InGaZnO4 (amorphous, quench rate = 270 K/ps), Ga atom (bonded to 4 O; 3.17 Å from the defect) at interstitial H (charge -1; as H on metal; nearest metals Zn at 1.6 Å, In at 1.8 Å, Zn at 3.0 Å, Ga at 3.2 Å and In at 3.3 Å) by LAK on r2SCAN geometries (remark: such values missed their lab check; a learned potential made the glass; usually not the lowest form at this charge; includes a lasting rearrangement of the glass) → ⁷¹Ga quadrupole coupling constant (C_Q) -21.1 MHz
CH* on Mo(111), supercell area of 1.2 nm² by rev-vdW-DF2 → adlayer formation energy per adsorbate at 0.8/nm², with gaseous CH4 and H2 as reference states 0.56 eV, adlayer formation energy per adsorbate at 3.3/nm², with gaseous CH4 and H2 as reference states 0.36 eV, adlayer formation energy per adsorbate at 5.8/nm², with gaseous CH4 and H2 as reference states 0.35 eV
single In adatom on suspended graphene with one C vacancy, biaxially stretched by 6% by rev-vdW-DF2 on r2SCAN+rVV10 geometries (remark: the same calculation in r2SCAN+rVV10 missed its lab check) → binding energy at the most stable site, relative to the free atom (positive = bound) 3.72 eV, ETS − E_free atom for penetration through the sheet -3.18 eV
the gas-phase reaction AlH2(CH3CH(CH3)O) → AlH3 + CH3C(CH3)O by optB88-vdW//PBE0-D3(BJ) (remark: the same calculation in ωB97M-V missed its lab check on main-group barriers; the saddle lies below the separated products) → Eyring activation enthalpy at 298 K (single step) 113.0 kJ mol⁻¹